Calculated properties

Compound & Space group & Case & Theory & Remark & Result & experimental value \\
\hline
Si16C15N & Cm & - & HSEsol & - & magnetization M 0.00 μB per atom & - \\
GdAg7GaV7F48 & Cm & - & HSE06 & - & calculated band gap E_g 1.74 eV & - \\
C4A3 & I-43m & - & r²SCAN, with faces that a learned potential relaxed and DFT didn't & - & E_f (5 nm NP, from slabs relaxed by MLIP, not DFT) -3.105 eV/atom & - \\
Ca2MgSn3Te6 & P-3m1 & - & HSE06+D3 & - & volume per atom 29.8 Å^3/atom & - \\
CsBa7Ni9Ru3Zn4GeAs15 & Pmm2 & - & r2SCAN & - & volume per atom 21.5 Å^3/atom & - \\
lithium niobite & P6_3/mmc & gap: HSE06 & the Bethe-Salpeter equation (on r²SCAN's bands, from HSE06's gap) & - & first bright exciton energy (based on the HSE06 gap) 2.22 eV & - \\
Sr3LaAl2Ta2O12 & P-4m2 & - & r2SCAN & the magnetic order is undecided & magnetization M 0.05 μB per atom & - \\
Zr2S & Pnnm & (100) surface & r²SCAN+rVV10 & - & E_vac − E_F 4.04 eV & - \\
LuCoB4 & Pbam & - & r2SCAN & - & K_0 226 GPa & - \\
Pd6PtAu2Cd9 & Cmmm & (401) surface & r2SCAN & - & surface energy per unit area 1.12 J/m2 & - \\
PtTcP8F24 & P-43m & - & r2SCAN & the magnetic order is undecided & largest local moment 0.96 Bohr magnetons; μ_0M_s 0.06 T & - \\
BaSc2Hf2N5 & R-3m & - & r2SCAN & - & calculated band gap E_g 0.00 eV & - \\
Bi2Sb2Te3 & R-3m & - & r²SCAN+D4 & - & density 7.30 g/cm3; signed distance to the hull of all other phases (positive above) 16 meV atom⁻¹; D(E_F) 0.02 per eV per atom & - \\
CrB-type niobium monoboride & Cmcm & - & r2SCAN & - & density 7.54 g/cm3; signed distance to the hull of all other phases (positive above) -49 meV atom⁻¹; cohesion energy 7.16 eV/atom; D(E_F) 0.23 per eV per atom & density 7.5 g/cm³ \\
CuNiTe & P4/nmm & - & r2SCAN & - & E_f -0.05 eV/atom & - \\
La16TbIr15O48 & P-1 & (01-1) surface & r2SCAN & 4f levels left out & VBM depth below vacuum 3.20 eV & - \\